First-principles data

osbornite (TiN), (110) face, 9.0 Å film
functional: GGA-PBEsol
workfunction: 2.9 eV
measured: TiN (Fm-3m): work function 3.74 eV

GaRu3 in #194, (0001) face, 6.5 Å film
functional: GGA-PBE
workfunction: 4.8 eV

NbP in #109, (110) face, 5.9 Å film
functional: GGA-PBEsol
workfunction: 3.9 eV

Hf3As2S3 in #189, (10-10) face, 18.5 Å film
functional: r²SCAN
workfunction: 4.4 eV

PdAs2 in #15, (001) face, 13.3 Å film
functional: HSE
workfunction: 4.6 eV

NiCoGeSi in #4, (100) face, 9.0 Å film
functional: GGA-PBEsol
workfunction: 4.6 eV

AlCo, thin (110)-oriented layer, about 8 Å thick
functional: GGA-PBE
workfunction: 4.8 eV

fcc Cu, (001) face, 10.9 Å film
functional: LDA
workfunction: 4.9 eV
measured: work function 4.6 eV (single crystal, (001) face)

Ti2ZrN3 in #71, (001) face, 13.9 Å film
functional: LDA
workfunction: 3.7 eV

MoMnO4 in #13, (001) face, 7.1 Å film
functional: r²SCAN
remark: not the ground state
workfunction: 4.8 eV

Ti2Nb5 in C2/m, (110) surface, 13.5 Å film
functional: LDA
workfunction: 4.4 eV

Cr2SeTe in #99, nanosheet, 3 layers
functional: rev-vdW-DF2
remark: doubtful
workfunction: 4.0 eV

hexagonal WC in #187, (11-20) face, 8.8 Å film
functional: GGA-PBE
workfunction: 4.7 eV
measured: WC (P-6m2): work function 4.3 eV (approximate value)

ZnSnSe2 in #160, nanosheet, 3 layers
functional: PBE+D3(BJ)
remark: doubtful
workfunction: 4.0 eV

ZrPtSi2 in Pmn21, (100) surface, 4.1 Å film
functional: GGA-PBEsol
workfunction: 4.5 eV

NbSSe in #160, nanosheet, 3 layers
functional: MS2
remark: doubtful
workfunction: 5.8 eV

YCBr, sheet
functional: LDA
workfunction: 5.0 eV

WTaSi4 in #65, (010) face, 8.0 Å film
functional: GGA-PBEsol
workfunction: 4.3 eV

NbTa in #65, (010) face, 4.6 Å film
functional: r²SCAN
workfunction: 4.6 eV

Te in #152, (0001) face, 4.0 Å film
functional: PW91+SOC
workfunction: 4.2 eV
measured: Te (P3121): work function 4.7 eV (polycrystal, preferred literature value)

RuY3 in #62, (010) face, 13.6 Å film
functional: GGA-PBEsol
workfunction: 2.8 eV

Ni3Sn in Pmmn, (100) surface, 6.3 Å film
functional: LDA
workfunction: 4.9 eV

In2PAs, thin (11-20)-oriented layer, about 10 Å thick ({110} on the underlying cubic axes)
functional: r²SCAN+D3(BJ)
workfunction: 4.6 eV

ScSbTe3, Zn substituting for Sc in a sheet, 1 in 4
functional: GGA-PBEsol
remark: doubtful
workfunction: 5.3 eV

TiHfSi2 in #26, (010) face, 5.1 Å film
functional: RPBE
workfunction: 3.8 eV

hcp La in P63/mmc, (0001) surface, 15.2 Å film
functional: GGA-PBE
workfunction: 3.2 eV
measured: La (α, hexagonal, P63/mmc): work function 3.5 eV

WGeSi in #107, (100) face, 9.8 Å film
functional: GGA-PBEsol
workfunction: 4.9 eV

TaHf2S5Se in #8, nanosheet, 2 layers
functional: PBE+D3(BJ)
remark: doubtful
workfunction: 5.1 eV

ZrHfCN in #160, (11-20) face, 6.5 Å film
functional: GGA-PBEsol
workfunction: 3.4 eV

SiC in #40, (100) face, 4.3 Å film
functional: optB86b-vdW
workfunction: 5.0 eV
measured: SiC (phase not stated): work function 4.4 eV

Cd2P3I in #15, (001) face, 14.7 Å film
functional: GGA-PBE
remark: doubtful: a missing or small moment may come from starting with too little spin, or none
workfunction: 4.9 eV

NbC in #194, (10-10) face, 8.1 Å film
functional: r²SCAN
workfunction: 3.6 eV
measured: NbC (Fm-3m): work function 4.02 eV (298 K)